Computed values

[hybrid DFT (HSE06)] trigonal Cs₃KZn₂Cl₈ (cesium potassium zinc chloride) [P3̄m1]: computed min. direct gap = 6.16 eV, computed Eg (with SOC) = 6.12 eV
[DFT (r2SCAN)] triclinic intermetallic Ag₃Au₇Al₂ [P1̄]: free-carrier plasma frequency = 5.63 eV, root mean square (RMS) electron velocity on the Fermi surface = 8.98 ×10⁵ m/s, product of electrical resistivity ρ and carrier mean free path λ = 14.6 ×10⁻¹⁶ Ω m², minimum plasma frequency = 5.17 eV, max. plasma freq. = 6.10 eV, product of resistivity and electron mean free path along the most favourable axis = 12.6 ×10⁻¹⁶ Ω m²
[r²SCAN+U+rVV10] monoclinic RbKMnCl₄ (rubidium potassium manganese chloride) [P2₁/m]: CBM effective mass = 0.61 m_0
[DFT (r2SCAN)] monoclinic intermetallic BaNiIn [C2/m]: optical reflectivity R at 450 nm = 46 %, optical reflectivity R at 550 nm = 49 %, optical reflectivity R at 633 nm = 54 %, optical reflectivity R at 650 nm = 54 %
[DFT (r2SCAN)] La6O5N [C2/m]: elastic tensor component C11 = 217 GPa, elastic tensor component C12 = 84.5 GPa, elastic tensor component C13 = 96.7 GPa, elastic tensor component C22 = 218 GPa, elastic tensor component C23 = 97.3 GPa, elastic tensor component C33 = 204 GPa
[r²SCAN+U] BaGdFe2O5 [Pmma]: elastic tensor component C44 = 46.1 GPa, elastic tensor component C55 = 44.3 GPa, elastic tensor component C66 = 112 GPa
[DFT (r2SCAN)] orthorhombic intermetallic Ta₂RhAu [Pmmm]: Re εr at 633 nm wavelength = -6.0, imaginary part of the dielectric function at 633 nm = 25
[DFT (r2SCAN)] monoclinic intermetallic La₂Ag₂In₃ [C2/m]: bare conduction-electron plasma energy Ep = 3.43 eV, minimum unscreened plasma energy over polarizations = 3.10 eV, lowest-energy plasmon = 11.46 eV, localised surface plasmon Q factor (−ε1/ε2) for 633 nm light = 0.25, total solar absorptance of an opaque surface = 40 %, visible light transmittance of a 10 nm film = 26 %
[DFT (r2SCAN)] cubic AgMn₂Se₄ (silver manganese selenide) [Fd3̄m]: N(EF) = 0.38 per eV per atom
[DFT (r2SCAN)] tetragonal intermetallic NiRhPt [I4mm]: magnetic moment = 0.8 μB/atom
[DFT (r2SCAN)] Hf3O3N2 [Cm]: effective mass of holes in the b direction = 0.69 m_0, hole effective mass at 18° from [101̄] = 1.7 m_0
[DFT (r2SCAN)] hexagonal Tb₃Ni₇B₂ (terbium nickel boride) [P6₃/mmc]: 5d orbital population per Tb atom (occupied states) = 2.4, Tb 5d-band center vs. EF (occupied states) = -2.81 eV, 3d orbital population per Ni atom (occupied states) = 8.8, Ni 3d-band center vs. EF (occupied states) = -2.42 eV, 2p orbital population per B atom (occupied states) = 2.7, B 2p-band center vs. EF (occupied states) = -4.46 eV
[r²SCAN+U] tetragonal CaMnF₄ (calcium manganese fluoride) [I4/mcm]: ratio of bulk modulus to shear modulus = 2.37, longitudinal elastic wave velocity (vl) = 5.42 km/s, transverse sound velocity = 2.82 km/s, mean sound velocity vm = 3.16 km/s, Debye characteristic temperature = 403 K, minimum lattice contribution to the thermal conductivity = 1.1 W/(m·K)
[DFT (r2SCAN)] tetragonal intermetallic W₂NiIr₉ [P4/mmm]: modulus of elasticity in shear = 210 GPa, modulus of elasticity = 525 GPa, Poisson's ratio ν = 0.25, theoretical density = 21 g/cm³, bulk modulus (K) = 348 GPa, A^U = 0.22
[DFT (r2SCAN)] cubic CoGaCr₄S₈ (cobalt gallium chromium sulfide) [F4̄3m]: density of states effective mass for electrons = 0.94 m_0, effective DOS Nc (T = 300 K) = 2.3e+19 cm^-3, separation between the lowest conduction band and the next one of the same spin = 0.39 eV, hole effective mass mp* = 3.7 m_0, valence-band density-of-states effective mass = 6.1 m_0, Nv at 300 K = 3.8e+20 cm^-3
[DFT (r2SCAN)] hexagonal intermetallic LaIr₃Zn₂ [P6/mmm]: minimum iridium–zinc bond distance d_min = 2.55 angstrom, minimum lanthanum–zinc bond distance d_min = 3.16 angstrom